Calculated properties

Formula, Space group, Theory, Result
cubic PdAgAuIn, F-43m, r2SCAN, states at the Fermi level per eV per atom of its element (Pd 4d) 0.24; states at the Fermi level per eV per atom of its element (Ag 4d) 0.059; states at the Fermi level per eV per atom of its element (Au 5d) 0.079; states at the Fermi level per eV per atom of its element (In 5s) 0.10; states at the Fermi level per eV per atom of its element (In 5p) 0.45
C11H23N3OS2, P-1, r²SCAN + spin-orbit coupling, valence spin splitting 0.00 meV; valence spin splitting coefficient α 0.00 eV Å; conduction spin splitting 0.00 meV; conduction spin splitting coefficient α 0.00 eV Å
hexagonal Sc2CrGa3, P6_3/mmc, r2SCAN, mean Bader charge (Sc) 1.41 e; mean Bader charge (Cr) 0.05 e; mean Bader charge (Ga) -0.96 e
tetragonal Ba2Zn5Al3, P-4m2, r2SCAN, mean Bader charge (Ba) 1.18 e; mean Bader charge (Zn) -0.41 e; mean Bader charge (Al) -0.10 e